First-principles data

With PBEsol+D3(BJ), we obtain for LiNa3Rb2H6 (space group C2, monoclinic) (remark: doubtful: it includes the strain energy of another functional's geometry) an enthalpy of mixing ΔH_mix from the Immm end members RbNa2H3 and RbLi2H3 of 10.56 meV/atom. Calculations on LiNaRbH3 (space group Imm2, orthorhombic) with WC (remark: doubtful: it includes the strain energy of another functional's geometry) yield an enthalpy of mixing ΔH_mix from the Immm end members RbNa2H3 and RbLi2H3 of 16.87 meV/atom. With DFT-PBEsol, we obtain for Rb2NaLi3H6 (space group C2) (remark: doubtful: the cell and its end members may not have kept one structure) an enthalpy of mixing ΔH_mix from the Immm end members RbNa2H3 and RbLi2H3 of 12.25 meV/atom.